DFT results

AgBiIn4S8 [R3m] | HSE06+SOC | intrinsic thermopower at 600 K -376 μV K⁻¹ | intrinsic thermopower at 900 K -263 μV K⁻¹
Pb2ZrTiO6 [Cm] | r2SCAN | average volume per atom 13.8 Å³ per atom
LaCuO2 [P63/mmc, #194] | r2SCAN | average on-site harmonic force constant for lanthanum 176 N/m | average on-site harmonic force constant for copper 194 N/m | average on-site harmonic force constant for oxygen 170 N/m
chalcopyrite CuGaS2 [I-42d, #122], hole-type charge carriers | r²SCAN+SOC | Seebeck coefficient S at T = 300 K and doping concentration 1e+18 cm⁻³ 519 μV K⁻¹ | Seebeck coefficient S at T = 300 K and doping concentration 1e+19 cm⁻³ 328 μV K⁻¹ | Seebeck coefficient S at T = 300 K and doping concentration 1e+20 cm⁻³ 176 μV K⁻¹ | Seebeck coefficient S at T = 300 K and doping concentration 1e+21 cm⁻³ 81 μV K⁻¹
Li2Ga2GeS6 [Fdd2, #43], hole-type charge carriers | HSE06+SOC | Seebeck coefficient S at T = 300 K and doping concentration 1e+18 cm⁻³ 523 μV K⁻¹ | Seebeck coefficient S at T = 300 K and doping concentration 1e+19 cm⁻³ 328 μV K⁻¹ | Seebeck coefficient S at T = 300 K and doping concentration 1e+20 cm⁻³ 160 μV K⁻¹ | Seebeck coefficient S at T = 300 K and doping concentration 1e+21 cm⁻³ 75 μV K⁻¹
Na2CaP2O7 [P-1, #2], at T = 300 K | r2SCAN | phonon frequency below which 50% of the heat is carried for a grain size of 100 nm 67 cm-1 | phonon frequency below which 90% of the heat is carried for a grain size of 100 nm 271 cm-1
SnNb3S6 [P63/mcm, #193] | r²SCAN+SOC (remark: The undoped crystal's own electrons and holes change the coefficient by 10 μV/K or more up to 10²¹ per cm³ at 300 K, up to 10²¹ at 600 K and up to 10²¹ at 900 K, and the second set's often at heavier doping and lower temperature too. Those values hang on the overlap, and on giving electrons and holes the same relaxation time. r2SCAN can close a real gap. HSE06 gives these bands no gap) | intrinsic σ/τ at 300 K 100 ×10¹⁸ per Ω m s | intrinsic σ/τ at 600 K 99 ×10¹⁸ per Ω m s | intrinsic σ/τ at 900 K 96 ×10¹⁸ per Ω m s
NaBa4Ru3O12 [P63mc, #186] | r2SCAN | F_vib including zero-point energy at 50 K 57 meV per atom | F_vib including zero-point energy at 100 K 54 meV per atom | F_vib including zero-point energy at 200 K 41 meV per atom | F_vib including zero-point energy at 298 K 21 meV per atom | F_vib including zero-point energy at 600 K -81 meV per atom | F_vib including zero-point energy at 1000 K -273 meV per atom
Li2Ni3AsO8 [R-3, #148], at T = 300 K | r²SCAN+U | κL ∥ a (within one 100 nm grain) 11 W m⁻¹ K⁻¹ | intragrain lattice thermal conductivity along b for a grain size of 100 nm 11 W m⁻¹ K⁻¹ | intragrain lattice thermal conductivity along c for a grain size of 100 nm 14 W m⁻¹ K⁻¹
MgNiGe [Pnma, #62] | r2SCAN | plasma frequency 4.6 eV | root-mean-square Fermi velocity 0.56 ×10⁶ m/s | logarithmic average phonon frequency ω_log 15 meV | ħω̄_2 19 meV | λ⟨ω²⟩ 120 meV² | phonon energy ħω where cumulative λ(ω) reaches λ/2 14 meV
BaPt4As6 [C2/c, #15] | HSE06+SOC | largest principal value of the undoped σ/τ tensor at 300 K 1.1e-05 ×10¹⁸ per Ω m s | largest principal value of the undoped σ/τ tensor at 600 K 0.016 ×10¹⁸ per Ω m s | largest principal value of the undoped σ/τ tensor at 900 K 0.24 ×10¹⁸ per Ω m s | undoped σ/τ along the second-best conducting axis at 300 K 7.8e-06 ×10¹⁸ per Ω m s | undoped σ/τ along the second-best conducting axis at 600 K 0.012 ×10¹⁸ per Ω m s | undoped σ/τ along the second-best conducting axis at 900 K 0.17 ×10¹⁸ per Ω m s
NZP-type CaZr4(PO4)6 | r2SCAN | square root of the c-axis mean-square displacement (MSD) of O at 298 K 0.121 Å | square root of the mean-square displacement (MSD) of O along an axis normal to c at 298 K 0.117 Å